DFT results

formula & space group & system & method & remark & result \\
\hline
AlIr & #221 & vacancy-mediated Al self-diffusion jump, jump vector (1, 0, 0) in fractional coordinates, jump length 2.99 Å & PBEsol + a wind-force scattering model & the same calculation in r2SCAN missed its lab check; the scattering model may not suit this case; the calculated sign isn't robust; its sign is often wrong in transition metals & electron-wind parameter K = ρZ_wind for I ∥ jump vector, counted negative when the wind drives the atom along the electron flow 0.000 uOhm cm \\
dissociative electron attachment to gas-phase Bi(SH) giving SH⁻ and Bi & - & - & CCSD(T)//ωB97X-D3(BJ) & not checked against measurements & thermochemical reaction threshold ΔE(0 K) -0.13 eV \\
non-crystalline In-Ga oxide of metal composition In:Ga = 2:1 & - & 11 non-hydroxyl O atoms (those within 4 Å of the defect) at interstitial H (charge +1; as a hydroxyl; nearest metals Ga at 2.4 Å, In at 2.7 Å, Ga at 2.8 Å, Ga at 3.0 Å and In at 3.2 Å) & r2SCAN & not checked against measurements; a learned potential made the glass; without the cell's charged background, about 0.2 eV higher per unit of positive charge & initial-state contribution to the mean oxygen 1s binding-energy shift from the same atoms in the absence of the defect 0.08 eV \\
the reaction Al(N(CH3)2)2* → Al(N(CH3)2)* + N(CH3)2* on Al-terminated θ-CuAl2(001) precovered with 13.7 O per nm² & - & 1.46 nm² cell & r²SCAN+rVV10//rev-vdW-DF2 & the same calculation in rev-vdW-DF2 missed its lab check on clean surfaces' barriers; the layer has a lower arrangement that the search missed; the saddle has no imaginary mode on a rigid slab; the surface itself rearranges; the layer rearranges into a lower form than its reference; may include a further rebuilding of the surface & E$_{TS}$(covered) − E$_{TS}$(clean), both relative to the gas phase -1.95 eV \\
bare Pt(111) & - & reaction [C2H5O]* + Ru(tmm)(CO)3 → [C2H5O]Ru(tmm)(CO)2* + CO (Ru(tmm)(CO)3 = tricarbonyl(trimethylenemethane)ruthenium) at a full inhibitor layer of ethanol (bound by EtOH → C2H5O* + ½ H2; 4.2 per nm²), less one molecule per cell,, 1.67 nm² cell, gas at 10 Pa & transition-state theory on optB88-vdW//r²SCAN+rVV10 & not checked against measurements; with estimated vibrations & log10 of net reaction events per site per second at 150 °C, disregarding competing reactions -13.7; log10 of net reaction events per site per second at 250 °C, disregarding competing reactions -11.4; log10 of net reaction events per site per second at 350 °C, disregarding competing reactions -9.9 \\
amorphous oxide with a metal composition of In:Ga:Zn = 1:3:6 & - & In atom (neighbours O at 2.03, 2.14, 2.34 and 2.59 Å; H at 1.73 Å; nearest metal Zn at 3.16 Å; 1.73 Å from the defect) at an O vacancy holding one H (charge -1; as H on metal; the missing O was bonded to 1 In and 2 Zn; nearest metals Zn at 1.8 Å, In at 2.1 Å, Zn at 2.8 Å, Zn at 2.8 Å and Zn at 3.0 Å) & LAK on r²SCAN geometries & such values missed their lab check, which had only other elements; a learned potential made the glass; it may ionize in a larger cell; metals trap two of the electrons, and in HSE06 such forms are almost never as stable as charge +1 & nuclear quadrupole interaction constant C_Q(¹¹⁵In) -533 MHz; electric field gradient asymmetry parameter 0.50 \\
one Nb atom on suspended single-layer 1H-MoS$_{2}$ with a pair of neighbouring V_S in the upper face & - & deposited from above, final relaxed position & r²SCAN+rVV10 & - & q$_{Bader}$(Nb) 0.97 e; atomic moment of niobium by Hirshfeld analysis 0.20 Bohr magnetons; total spin moment M$_{tot}$ 1 Bohr magnetons; d$_{min}$(Nb–Mo) 2.49 Å; d$_{min}$(Nb–S) 2.56 Å \\
copper & #225 & randomly distributed O interstitials, concentration of 5.8 per 100 host sites, no thermal vibrations, isotropic average & r²SCAN + Kubo-Greenwood on PBEsol geometries & not checked against measurements & residual resistivity ρ$_{0}$ 39.1 uOhm cm; ratio of residual resistivity ρ$_{0}$ to defect content 6.8 μΩ cm per % of sites \\
a-HfO$_{2}$ with an OH site density of 6.7 sites/nm² & - & H2O adsorbed on a full inhibitor layer of trichloro(propyl)silane (bound by Si(nPr)Cl3 + H* → SiC3H7Cl2* + HCl; 2.5 per nm²), 1.19 nm² periodic slab model & transition-state theory on optB88-vdW//r²SCAN+rVV10 & r2SCAN+rVV10 missed its lab check on layers' densities and losses; one patch of a glass that a learned potential made & k$_{B}$ T² d ln k$_{des}$/dT for molecular desorption at 250 °C 0.60 eV; lg(k$_{des}$/s⁻¹), molecular desorption, T = 150 °C 8.8; lg(k$_{des}$/s⁻¹), molecular desorption, T = 250 °C 10.2; lg(k$_{des}$/s⁻¹), molecular desorption, T = 350 °C 11.1; lg(k$_{des}$/s⁻¹), molecular desorption, T = 450 °C 11.7 \\
otherwise clean Ge (001)-2×1 surface with −1.5% in-plane lattice strain & - & reaction SiH2* → SiH* + H* (decomposition of an adsorbed fragment; the group's H moves to a surface Ge atom that is bonded to its site) bridging neighbouring atoms of two dimers in one row (Ge and Ge), 2.48 nm² simulation cell & rev-vdW-DF2//r²SCAN+rVV10 & not checked against measurements & reaction energy (ΔE$_{rxn}$) 0.47 eV; energy of reaction to the product, lowest-energy site found -0.11 eV \\
4H-silicon carbide & #186 & point defect In$_{Si}$, 4H polytype, charge 0, spin 1/2, on the hexagonal site of Si, about C1 symmetry, nucleus: Si with 4 C at 1.85 to 1.89 Å, 1.85 Å from the atom with the most spin & PBEsol on HSE06 geometries & the isotropic part lacks core polarization & A$_{iso}$(²⁹Si) 9.63 MHz; A$_{dip}$(²⁹Si) (A∥ = A$_{iso}$ + 2A_dip) 0.23 MHz \\
gaseous Ta(tBu)Cl3 & - & name: (tert-butyl)trichlorotantalum & ωB97M-V//ωB97X-D3(BJ) & not checked against measurements & EA (adiabatic, to the rearranged anion) 1.46 eV \\
clean (001) surface of C54-TiSi$_{2}$ & - & reaction [C6H6N]* + HfCl4 → Cl* + [C6H6N]HfCl3 at a full inhibitor layer of aniline (bound by aniline → C6H6N* + H*; 4.5 per nm²), less one molecule per cell,, 1.57 nm² periodic slab model & r²SCAN+rVV10 & not checked against measurements; the slab has a lower form & energy of the separated products relative to the separated reactants 0.51 eV \\
electron-attachment-induced cleavage of vapor-phase SiH$_{4}$ into neutral SiH$_{3}$ and the atomic hydrogen anion & - & - & B2GP-PLYP-D3(BJ)//ωB97X-D3(BJ) & not checked against measurements & thermochemical reaction threshold ΔE(0 K) 3.31 eV \\
V_O in a-In-Ga-Zn-O (In:Ga:Zn = 2:1:2) & - & simulation cell of 161 atoms, sample ID 5, Fermi level at the conduction band bottom, energies vs. ½O$_{2}$ & r2SCAN & a learned potential made the glass; not checked against measurements; corrected for the glass's own relaxation & E$_{f}$ at the most stable site (q = +2) 1.38 eV \\
low-density a-InGaZnO$_{4}$ (ρ = 4.75 g/cm³) & - & O atom (neighbours Ga at 1.84 Å (which has 4 O), Zn at 1.98 Å (4 O), In at 2.11 Å (5 O); 3.14 Å from the defect) at an O vacancy (charge +2; the missing O was bonded to 2 In and 1 Ga; nearest metals In at 2.2 Å, Ga at 2.3 Å, Zn at 2.8 Å and In at 3.3 Å) & HSE06 on r²SCAN geometries & such values missed their lab check; a learned potential made the glass; includes a lasting rearrangement of the glass & ¹⁷O quadrupole coupling C_Q (eQV_zz/h) 4.89 MHz; electric field gradient asymmetry parameter 0.08 \\
a-Al$_{2}$O$_{3}$ with an OH site density of 7.2 sites/nm² & - & reaction [C6H6N]* + WF6 → F* + [C6H6N]WF5 at a full inhibitor layer of aniline (bound by aniline + OH* → C6H6N* + H2O; 4.5 per nm²), 1.11 nm² periodic slab model & r²SCAN+rVV10 & not checked against measurements; one patch of a glass that a learned potential made; the slab has a lower form & energy of the separated products relative to the separated reactants 0.66 eV \\
CH$_{3}$C(C)CHC(C)CH$_{2}$(a) → CH$_{3}$C(C)CH(a) + CH$_{2}$CC(a) on the ruthenium (10-15) surface & - & - & optB88-vdW//rev-vdW-DF2 & the same calculation in rev-vdW-DF2 missed its lab check & E$_{a}$ from the adsorbed reactant 1.14 eV \\
oxidation of the Ga–As bond in the GaAs cluster model Ga(OH)$_{2}$(H$_{2}$O)-AsH$_{2}$ by H$_{2}$O$_{2}$ in aqueous solution & - & 1 M etchant, +2 explicit H2O, multi-step oxidation & LC-ωPBE-D3(BJ)/SMD//B3LYP-D4 & this method missed its lab check; B3LYP-D4 and ωB97M-V disagree, so the saddle may be misplaced; the metal has fewer neighbors than in many solids, so may react far more easily than its film; the metal may hold too few waters; ωB97M-V's barriers on metals are below measured ones & ΔG‡ at 25 °C (maximum rise in G from the reactants or any prior minimum) 125.4 kJ mol⁻¹; base-10 logarithm of the per-bond Eyring rate in s⁻¹ at 25 °C and an etchant concentration of 1 mol L⁻¹ -9.2 \\
La/Si co-doped ZrO$_{2}$ (6.25/3.12 cat.%, antipolar o-phase, Pbca) with 1.56% of its O sites vacant for charge balance & - & zero stress, one Zr$_{29}$La$_{2}$SiO$_{63}$ special quasirandom structure (SQS) & LDA & not checked against measurements & energy above the polar orthorhombic phase (Pca2_1) -1.7 meV per formula unit \\
isolated neutral Mg–Rh atom pair & - & most stable electronic state found, E = 0 for the dissociated atoms & scalar-relativistic CCSD(T) & not checked against measurements & potential energy of interaction with the atoms 0.2 Å apart 9906.4 eV; potential energy of interaction with the atoms 0.25 Å apart 6076.4 eV; potential energy of interaction with the atoms 0.3 Å apart 3972.6 eV; potential energy of interaction with the atoms 0.35 Å apart 2749.6 eV; potential energy of interaction with the atoms 0.4 Å apart 1979.3 eV; potential energy of interaction with the atoms 0.45 Å apart 1431.7 eV \\
thermal ALD growth of Mo on the Mo(110) surface by alternating pulses of CpMo(η3-allyl)(CO)2 and N$_{2}$O & - & doses: 10 Pa for 2 s then 100 Pa for 10 s, with 5 s purges & a mean-field microkinetic model on RPBE//rev-vdW-DF2 (worse than guessing on published processes) & this model missed its lab check; the precursor already loosens a ligand as it lands; the model has no sink for the precursor's carbon, so any that stays limits growth; saturation is unsure, as dense layers rebuild the surface; no growth of Mo, with solid Mo4O11 favoured; that may be false, as this functional puts deposition too far uphill & net Mo atom uptake per ALD cycle at 100 °C 0.00 atoms/nm²; net Mo atom uptake per ALD cycle at 200 °C 0.00 atoms/nm² \\
GeCl$_{3}$I → GeCl$_{3}$ + I (gas phase) & - & - & ωB97M-V//ωB97X-D3(BJ) & not checked against measurements & BDE(0 K) 2.42 eV \\
unpassivated, adsorbate-free Si(001) surface, 2×1 & - & reaction AsH3(g) → AsH2* + H* (dissociative adsorption; AsH2 goes to the Si atom and H to the Sn atom) at the two atoms of one dimer (bare Si and bare Sn), 2.36 nm² simulation cell & rev-vdW-DF2//r²SCAN+rVV10 & not checked against measurements & E$_{ads}$ before reaction (negative = bound) -0.97 eV; E$_{rxn}$ (product vs. separated reactants) -1.43 eV \\